First-principles data

zinc-blende gallium arsenide, interstitial W, charge +1, spin 1/2, about C3v symmetry, nucleus: As with 4 Ga at 2.48 to 2.59 Å and 1 W at 2.78 Å, 2.78 Å from the atom with the most spin, mean of 3 alike; PBEsol on HSE06 geometries (remark: the isotropic part lacks core polarization; in a test radical the isotropic part was over 25% off the all-electron value); isotropic ⁷⁵As hyperfine coupling a: 0.71 MHz; axial ⁷⁵As hyperfine coupling b (A∥ = a + 2b): 20.9 MHz
4H-silicon carbide, defect pair of C on the Si site and a Sc atom occupying a Si lattice site, 4H polytype, charge 0, spin 1/2, on the hexagonal site of Si and the quasi-cubic site of Si, about Cs symmetry, nucleus: C with 4 Si at 1.88 to 1.89 Å, 2.93 Å from the atom with the most spin; DFT-HSE06; isotropic ¹³C hyperfine coupling a: 13.2 MHz; axial ¹³C hyperfine coupling b (A∥ = a + 2b): 4.04 MHz; net spin on the atom (in its Voronoi cell): 0.036 electrons; net s spin on the atom (in its PAW sphere): 0.002 electrons; net p spin on the atom (in its PAW sphere): 0.020 electrons
amorphous gallium-zinc oxide (1:2 Ga:Zn), Zn atom (bonded to 5 O; 3.97 Å from the defect) at an O vacancy holding two H (charge +2; as one H on metal and a hydroxyl; the missing O was bonded to 1 Ga and 3 Zn; nearest metals Ga at 1.7 Å, Zn at 2.1 Å, Zn at 2.3 Å, Zn at 2.9 Å and Ga at 3.4 Å); LAK on r2SCAN geometries (remark: such values missed their lab check; a learned potential made the glass); quadrupole coupling C_Q of ⁶⁷Zn: -17.3 MHz
ZnO(0001) (wurtzite, hydroxylated, 5.6 bridging OH/nm²), B atom (in B2H6; bonded to 3 H, and to O of the surface) of reacted B2H6 (rearranged), adsorbed at an areal density of 0.92/nm²; r2SCAN on r2SCAN+rVV10 geometries (remark: the slab has an unscreened polarization field; other products may be lower); Bader charge of B (ground state): 1.98 e; Bader charge of B (with the core hole, counting its charge): 0.65 e; adsorbate's gain of Bader electrons with the core hole (which overstates the charge transfer): 0.53